DFT results

| compound | system | method | remark | (0/1-) defect level below the bottom of the conduction band [eV] | (1-/2-) defect level below the bottom of the conduction band [eV] | (0/1-) defect level above the top of the valence band [eV] | (1-/2-) defect level above the top of the valence band [eV] |
|---|---|---|---|---|---|---|---|
| O_i in low-density a-InGaZnO<sub>4</sub> (ρ = 4.75 g/cm³) | at a site where it rests at charge 0 as a peroxide ion, with O bonded to Zn at 1.96 Å, Ga at 2.13 Å, and O bonded to Zn at 2.02 Å, In at 2.16 Å | HISS | a learned potential made the glass; not checked against measurements, and a related check on crystals missed; a single hole may be bound too weakly; one site in one model | 1.27 | 1.23 | 2.32 | 2.36 |